TiW5Sb2 (titanium tungsten antimonide) in P-4m2
functional: MACE-MPA-0 (machine-learned potential)
remark: without LO-TO splitting
top zone-centre optical mode: 219 cm-1